DFT results

Crystal; Symmetry; Method; Remark; Highest zone-center phonon frequency [cm⁻¹]
CuFe2IO6; R3; SevenNet-0 (machine-learned potential); without LO-TO splitting; 613